Computed values

According to DFT-PBEsol, rock-salt magnesia(001) (t_film = 6.2 Å) (remark: doubtful: it includes the strain energy of another functional's geometry) has a surface formation energy of 0.96 J/m². When it is measured, the surface energy is 1.2 J/m² (rock-salt, (001) face). According to PET-OMat-S (machine-learned potential), Cd12Se9TeS2 (Cm) has a polycrystalline shear wave velocity of 1.716 km/s and a Debye characteristic temperature from elastic data of 185.3 K.